Formula  Symmetry  Case  Theory  Spin density integrated over the atom's Voronoi cell [electrons]
4H-SiC  P63mc  Ni on Si's site, 4H polytype, charge -2, spin 1, on the hexagonal site of Si, about C3v symmetry, nucleus: Si with 4 C at 1.83 to 1.91 Å, 3.06 Å from the atom with the most spin, mean of 6 alike  PBEsol on HSE06 geometries  0.018